Calculated properties

wurtzite Al0.67Sc0.33N with 8.33% Zn and 8.33% Ti on the cation sublattice, stress-free, one quasi-random Al24Sc16Ti4Zn4N48 cell, lowest unconstrained path found for polarization reversal in 48 formula units by HSE06 on r2SCAN+rVV10 geometries → calculated band gap Eg (at the transition state) 1.91 eV
tetragonal ZrO2 (P42/nmc) whose cation sites are 12.5% Y and 6.25% Ge and whose O sites are 3.12% vacant for charge compensation, stress-free, one quasi-random Zr26Y4Ge2O62 cell by LDA (remark: not checked against measurements) → calculated band gap Eg (counting any defect levels) 3.96 eV
polar orthorhombic (Pca21) ZrO2 with Ba on 6.25% of the cation sites and W on 6.25% of the cation sites, stress-free, one quasi-random Zr28Ba2W2O64 cell, lowest unconstrained path found for polarization reversal in 32 formula units by HSE06 on r2SCAN+rVV10 geometries → calculated band gap Eg (at the transition state) 4.14 eV
Pca2₁ ZrO2 with 6.25% Ca on cation sites, compensated by vacancies on 3.12% of O sites, clamped to the polar phase's (001) plane at 0% biaxial strain, in its own lowest orientation, one quasi-random Zr30Ca2O62 cell by HSE06 on r2SCAN+rVV10 geometries (remark: not checked against measurements; the best-oriented polar phase is strongly distorted) → calculated band gap Eg (counting any defect levels) 5.34 eV
zinc blende AlN co-doped with 8.33% B and 8.33% Gd on the cation sites, stress-free, one quasi-random Al40B4Gd4N48 cell by HSE06 on r2SCAN+rVV10 geometries (remark: this method missed its lab check; 4f levels left out) → calculated band gap Eg (counting any defect levels) 3.93 eV
P42/nmc tetragonal Hf0.5Zr0.5O2, Sr on 6.25% of cation sites, compensating O vacancies on 3.12% of O sites, clamped to the polar phase's (001) plane at +2% biaxial strain, in its own lowest orientation, one quasi-random Hf15Zr15Sr2O62 cell by LDA (remark: not checked against measurements; the tetragonal cell is distorted, and is tetragonal only on average) → calculated band gap Eg (counting any defect levels) 3.91 eV
lanthanum- and chlorine-doped ZrO2 in the nonpolar Pbcn o-phase (6.25% of cation sites and 3.12% of anion sites, respectively), stress-free, one quasi-random Zr30La2O62Cl2 cell by r2SCAN (remark: not checked against measurements) → calculated band gap Eg (counting any defect levels) 4.52 eV
(Be, Si) co-doped layered hexagonal AlN with 8.33% Be and 8.33% Si on the cation sites, layers held flat, stress-free, one quasi-random Al40Be4Si4N48 cell by LDA (remark: the same calculation in HSE06 missed its lab check) → calculated band gap Eg (counting any defect levels) 3.17 eV